Computed values

gaseous CF3CHFCF3, name: 1,1,1,2,3,3,3-heptafluoropropane by ωB97M-V//ωB97X-D3(BJ) → C 2p character of the excess-electron orbital in the highly stretched anion 57 %, F 2p character of the excess-electron orbital in the highly stretched anion 36 %, root-mean-square radius of the extra electron's orbital in the much stretched anion 1.6 Å
gaseous CF3CHFCHF2, name: 1,1,1,2,3,3-hexafluoropropane by ωB97M-V//ωB97X-D3(BJ) → C 2p character of the excess-electron orbital in the highly stretched anion 61 %, F 2p character of the excess-electron orbital in the highly stretched anion 32 %, root-mean-square radius of the extra electron's orbital in the much stretched anion 1.6 Å